hybrid DFT (HSE06) run on monoclinic HfO2, hafnium–oxygen divacancy (VHf–VO) (remark: v_Hf(-4) may not be converged) finished: complex binding energy for (v_Hf-v_O)^{2-} formed from v_Hf^{4-} + v_O^{2+} (isolated defects minus complex) = 3.44 eV, complex binding energy for (v_Hf-v_O)^{3-} formed from v_Hf^{4-} + v_O^{+} (isolated defects minus complex) = 1.93 eV